QSGW gives magnesium cyanamide (MgCN₂) (R3̄m, #166) (under +1.5% shear between [112̄0] and [11̄00]) a calculated band gap of 7.12 eV.
r2SCAN+SOC gives Ni₃Au (Pm3̄m, #221) a net magnetic moment of 0.52 μB per atom. In the lab, Ni0.75Au0.25 (alloy, Fm-3m) shows a saturation moment per atom of 0.32 μB (quenched solid solution, from saturation magnetisation extrapolated to 0 K).
DD-r2SCANH gives NS₂O (P1̄, #2) (under 4 GPa) a calculated smallest direct gap of 3.734 eV.
rVV10 gives NbBiFe₂O₆ (R3, #146) a lowest optical phonon at the zone centre (negative if imaginary) of -187.1 cm⁻¹.